Simulation summary

the gas-phase dissociative electron attachment e⁻ + OsBr3 → OsBr2 + Br⁻ by B2GP-PLYP-D3(BJ)//ωB97X-D3(BJ) (remark: not checked against measurements) -> thermochemical threshold energy at 0 K -0.52 eV
TiF(NH$_{3}$)⁺ formation from gas-phase TiF$_{2}$(NH$_{3}$) (e⁻ + TiF$_{2}$(NH$_{3}$) → TiF(NH$_{3}$)⁺ + F + 2e⁻) by CCSD(T)//ωB97X-D3(BJ) (remark: not checked against measurements) -> thermochemical threshold energy at 0 K 12.59 eV
gas-phase dissociative electron attachment e⁻ + ScH(NHMe)2 → Sc(NHMe)2 + H⁻ by CCSD(T)//ωB97X-D3(BJ) (remark: not checked against measurements) -> thermochemical threshold energy at 0 K 2.47 eV
gas-phase ion-pair formation e⁻ + dmp → CH2NMe2⁻ + C2H4⁺ + e⁻, parent molecule: 3-dimethylaminopropyl radical by ωB97M-V//ωB97X-D3(BJ) (remark: not checked against measurements) -> thermochemical threshold energy at 0 K 11.16 eV